First-principles data

W2Si3As3S4 in P312
functional: r2SCAN+D4
formation energy: -0.5 eV/atom